{"formula": "Ta2CTeS", "sg": "P3m1", "xc": "r²SCAN+rVV10", "mean Bader charge (Ta) [e]": 1.75, "mean Bader charge (C) [e]": -2.03, "mean Bader charge (Te) [e]": -0.48, "mean Bader charge (S) [e]": -0.98}
{"formula": "Mn3Sn", "sg": "Fm-3m", "xc": "r²SCAN", "net moment [μB/atom]": 0.84}
{"formula": "CoCr(PO4)2", "sg": "P21/m, monoclinic", "xc": "r²SCAN+U", "site moments (Co) [μB]": 2.96, "site moments (Cr) [μB]": -2.38}
{"formula": "ZnBeSi2N4", "sg": "I-4", "xc": "GW (G0W0@r²SCAN)", "calculated least direct gap [eV]": 5.66, "quasiparticle weight at valence top": 0.80, "quasiparticle weight at conduction bottom": 0.84, "calculated band gap with spin-orbit coupling [eV]": 5.47, "calculated least direct gap with spin-orbit coupling [eV]": 5.66}
{"formula": "Mn5Si2", "sg": "P41212, tetragonal", "xc": "r²SCAN", "magnetisation [T]": 0.13, "spin polarisation at Fermi level [%]": -5}
{"formula": "FeAuBr5", "sg": "C2/c, monoclinic", "xc": "r²SCAN+U+rVV10", "energy of formation [eV/atom]": -0.35}
{"formula": "CaRhAuGa2", "sg": "P4/nmm, tetragonal", "xc": "r²SCAN", "energy of formation [eV/atom]": -0.66}
{"formula": "Ti6VBi", "sg": "Amm2, orthorhombic", "xc": "r²SCAN", "plasma frequency [eV]": 1.20, "rms Fermi velocity [×10⁵ m/s]": 1.32, "resistivity times mean free path [×10⁻¹⁶ Ω m²]": 50.7, "lowest plasma frequency [eV]": 1.15, "highest plasma frequency [eV]": 1.27, "resistivity times mean free path along best axis [×10⁻¹⁶ Ω m²]": 45.7}
{"formula": "LaRh2Al2", "sg": "I4/mmm, tetragonal", "xc": "r²SCAN", "states at the Fermi level [per eV per atom]": 0.45}
{"formula": "CeNiCl6", "sg": "P-31m, trigonal", "xc": "r²SCAN+U+rVV10", "hole mass (in the ab plane) [m_e]": 3.3, "hole mass (along c) [m_e]": 5.9}
{"formula": "NaGeAs3", "sg": "P21/m, monoclinic", "xc": "r²SCAN+rVV10 shifted to the HSE06 gap", "refractive index at long wavelengths": 3.33, "electronic permittivity": 11.1, "refractive index at 589 nm": 3.64, "birefringence at long wavelengths": 0.594, "birefringence at 589 nm": 1.019, "onset of direct absorption at 1 per μm [eV]": 0.94}
{"formula": "Hf2ZrPtAu2Al3", "sg": "Amm2", "xc": "r²SCAN", "mean Bader charge (Hf) [e]": 1.75, "mean Bader charge (Zr) [e]": 1.69, "mean Bader charge (Pt) [e]": -3.92, "mean Bader charge (Au) [e]": -3.06, "mean Bader charge (Al) [e]": 1.62}